compound	case	method	remark	isotropic HFCC for ¹³C [MHz]	b(¹³C) (where A∥ = a + 2b) [MHz]
cubic diamond (C)	substitutional boron paired with substitutional nitrogen (BC–NC), charge -1, spin 1/2, about Cs symmetry, nucleus: C with 4 C at 1.53 to 1.54 Å, 3.74 Å from the atom with the most spin, mean of 2 alike	r2SCAN on HSE06 geometries	in a test radical the isotropic part was over 25% off the all-electron value	14.5	1.11
4H-SiC	silicon-site iridium (IrSi), 4H polytype, charge -2, spin 3/2, on the hexagonal site of Si, about C3v symmetry, nucleus: C with 4 Si at 1.88 to 1.90 Å, 4.77 Å from the atom with the most spin, mean of 3 alike	r2SCAN on HSE06 geometries	in a test radical the isotropic part was over 25% off the all-electron value	7.31	0.75